Compound; Space group; Functional; Bulk modulus [GPa]
antifluorite SnCa2; -; r2SCAN+rVV10; 34
Nb3HfC; #62; r2SCAN; 181